Computed values

| crystal | symmetry | system | theory | remark | result | measured |
|---|---|---|---|---|---|---|
| GeSc2Se2Te2 | Imm2 | -2% biaxial strain parallel to (001) | PET-MAD-S 1.6+D3(BJ) (machine-learned potential) | - | total energy per atom referenced to zero strain 9.958 meV atom⁻¹; direction-averaged in-plane stress σ_ip (positive for tension) -3.177 GPa | - |
| As5BiSe2Te7 | - | freestanding sheet | hybrid DFT (HSE06) | - | electron affinity χ 4.42 eV | - |
| Cd2ClFO | Cmme | - | DFT (PBE) | - | enthalpy of formation -1.34 eV per atom | - |
| FeNiAl5 | Amm2 | - | DFT (PBE) | - | V/N 14.0 Å³/atom | - |
| rubidium sodium lithium sulfide (Rb3NaLi4S4) | P-43m | - | hybrid DFT (HSE06) | - | calculated minimum direct band gap 3.209 eV | - |
| GePb2Sn2 | Imm2 | - | DFT (PBEsol) | - | enthalpy of formation 0.19 eV per atom | - |
| half-Heusler AsNiV | - | - | SevenNet-l3i5 (machine-learned potential) | - | enthalpy of formation -0.24 eV per atom | - |
| Dy-Cu-Mn-Sn compound DyCuMnSn2 | P4/nmm | - | DFT (PBE) | - | a-axis length 4.338 Å; cell length c 11.25 Å | - |
| C6Si5Sn | C2 | +1.6% biaxial strain parallel to (100) | DFT (r2SCAN) | - | V/N 11.4 Å³/atom | - |
| Ag-Ni-Sn compound Ag2NiSn | F-43m | - | DFT (PBEsol) | - | V/N 16.1 Å³/atom | - |
| ordered Al0.75In0.25N | Pm-3m | - | DFT (PBEsol) | - | V/N 9.6 Å³/atom | - |
| Co4Al3Fe | P4/mmm | +3% biaxial strain in the (100) plane | DFT (r2SCAN) | - | magnetic moment 0.75 μB per atom | - |
| CSnZr2 MAX phase | P63/mmc | under uniaxial strain of +1.6% in the [11-20] direction | DFT (r2SCAN) | - | cell length c 14.57 Å; mass per unit volume 7.127 g/cm³; ⟨d_NN⟩ 2.506 Å; min. Zr–1NN distance 2.307 Å; distance from Zr to its farthest first-shell neighbor 2.329 Å; mean transverse strain ε_trans -0.379 % | unstrained CSnZr2 (211 MAX phase, P63/mmc): a = 3.358, c = 14.57 Å; unstrained CSnZr2 (P63/mmc): density = 7.16 g/cm³ |
| ordered Sn0.5Si0.5O2 | Cmmm | - | DFT (PBEsol) | doubtful; without LO-TO splitting | maximum zone-center phonon frequency (no LO-TO splitting) 827 cm-1 | - |
| lead hafnium tin oxide (Pb2HfSnO6) | Pmm2 | - | HSE06@PBE | - | calculated minimum direct band gap 3.750 eV | - |
| Al3ScN4 | P-43m | -1.6% uniaxial strain along [110] | DFT (PBE) | - | mass per unit volume 3.271 g/cm³; ⟨d_NN⟩ 1.940 Å; min. N–1NN distance 1.921 Å; distance from N to its farthest first-shell neighbor 2.061 Å; mean transverse strain ε_trans 0.453 % | - |